First-principles data

| crystal | symmetry | case | functional | remark | result |
|---|---|---|---|---|---|
| one Zr atom on free-standing monolayer 1H-MoS2 with a 21.8° tilt boundary of pentagons and heptagons, with S-S bonds | - | - | HSE06+rVV10 on r2SCAN+rVV10 geometries | not checked against measurements; leaving the opening costs more | barrier to pass through the sheet from its deepest site 2.01 eV |
| alpha-Al2O3 | R-3c | Si on Al's site next to a vacancy of Al, charge 0, spin 1, about C1 symmetry, nucleus: Al with 6 O at 1.84 to 1.99 Å, 1.87 Å from the atom with the most spin, mean of 2 alike | DD-PBE0 on HSE06 geometries | the isotropic part lacks core polarization | isotropic ²⁷Al hyperfine coupling a -9.95 MHz; axial ²⁷Al hyperfine coupling b (A∥ = a + 2b) 0.67 MHz |
| HCOO/Mo(110) | - | 1.12 nm² cell | RPBE//rev-vdW-DF2 | - | mean formation energy per adsorbate (0.9 per nm², against H2O(g), CH4(g) and H2(g)) 0.98 eV; mean formation energy per adsorbate (2.7 per nm², against H2O(g), CH4(g) and H2(g)) 0.95 eV; mean formation energy per adsorbate (3.6 per nm², against H2O(g), CH4(g) and H2(g)) 0.94 eV; mean formation energy per adsorbate (7.1 per nm², against H2O(g), CH4(g) and H2(g)) 0.95 eV; mean formation energy per adsorbate (8.0 per nm², against H2O(g), CH4(g) and H2(g)) 1.29 eV; mean formation energy per adsorbate (10.7 per nm², against H2O(g), CH4(g) and H2(g)) 2.14 eV |
| amorphous phase of In-Ga-Zn-O with 1:2:1 cation stoichiometry | - | Ga atom (neighbours O at 1.87, 1.90, 1.91, 2.01 and 2.02 Å; nearest metal Ga at 2.87 Å; 5.08 Å from the defect) at an O vacancy (charge +1; the missing O was bonded to 1 In, 2 Ga and 1 Zn; nearest metals Ga at 1.8 Å, Zn at 2.3 Å, Ga at 2.4 Å, In at 2.5 Å and Ga at 3.6 Å) | HSE06 on r2SCAN geometries | a learned potential made the glass; this form is never the stable one in HSE06 | net s spin on the atom (in its PAW sphere) 0.003 electrons; net p spin on the atom (in its PAW sphere) 0.002 electrons; net d spin on the atom (in its PAW sphere) 0.001 electrons |
| a free-standing (100) film of 5 cation layers cut from monoclinic (P21/c) Hf0.5Zr0.5O2 | - | Hf and Zr in alternate planes, bare | one-shot HSE06 on r2SCAN+rVV10 orbitals and geometries | not checked against measurements | surface energy (mean of both faces) 1.9 J/m2; energy relative to the bulk monoclinic (P21/c) phase 663.0 meV per cation |
| CH2NH* → CH2N* + H* on Pt(111) | - | - | harmonic transition-state theory on r2SCAN+rVV10//rev-vdW-DF2 | the same calculation in rev-vdW-DF2 missed its lab check on barriers | log10 of the forward rate constant in s⁻¹ (200 °C) 1.2; log10 of the forward rate constant in s⁻¹ (300 °C) 3.4; log10 of the forward rate constant in s⁻¹ (400 °C) 5.0; log10 of the backward rate constant in s⁻¹ (300 °C, per site at unit coverages) 1.6; log10 of the reaction probability per collision from the gas (300 °C) 0.0 |
| an isolated pair of neutral Ni and Mo atoms | - | lowest electronic state found, spin-unrestricted | scalar-relativistic MP2 | less sure, as one determinant describes the pair poorly; unlike r2SCAN's | net number of unpaired spins (1.3 Å apart) 2; net number of unpaired spins (1.6 Å apart) 2; net number of unpaired spins (2 Å apart) 6 |
| amorphous Si:H at 10 at.% H concentration (cell composition H12Si108) | - | one CH4 molecule, at one cell's bottleneck, in a ring of 11 Si atoms, centred 0.84 Å from the nearest atom of the undisturbed glass, closest contact H to H 1.86 Å | rev-vdW-DF2 on r2SCAN+rVV10 geometries | not checked against measurements; a learned potential made the glass | barrier to permeation (highest point of the easiest path through the glass, relative to the free gas) 3.30 eV; barrier to diffusion (highest point of the easiest path through the glass, relative to the lowest site) 2.63 eV |